Simulation summary

Calculations on the Al2NP (11-20) surface (space group No. 160) (t_film = 7.0 Å) with DFT (PBE) yield a surface energy of 0.47 J/m². Calculations on Al4PN3 (space group P-43m) with DFT (PBE) yield a volume of 12.9 Å³ per atom. Calculations on the (001) surface of karrooite (MgTi2O5) (space group Cmcm) (4.9 Å film) with DFT (LDA) yield an ionization potential of 6.22 eV. With DFT (PBEsol), we obtain for the chromium gallium carbide MAX phase (11-20) surface (t_film = 5.7 Å) (remark: doubtful) a work function of 4.25 eV. With hybrid DFT (HSE06), we obtain for a neutral As-on-In antisite (site 5 of 5) in In5GaPAs5 (space group P3m1) (36-atom cell) (remark: doubtful) a net spin moment of the cell of 0.500 μB and a largest spin moment on one atom of 0.057 μB. Calculations on the (001) surface of theta-Al2O3 (space group C2/m) (5.5 Å film) with DFT (PBE) yield a mean distance to the nearest neighbour of 1.761 Å, a distance between the film's outermost nuclei of 4.272 Å and a shortest distance between two atoms of 1.725 Å. With TPSS, we obtain for Si-site Sb (3-fold site) in Si2CGe (space group No. 160) (x_Sb = 12.5%) a density of states within about 0.4 eV of the Fermi level of 0.206 states/eV per atom. Calculations on a (10-10) thin film of NbN (niobium(III) nitride) (roughly 10 Å in thickness, outermost Nb sites occupied by Hf) with DFT (PBEsol) yield a work function of 3.83 eV.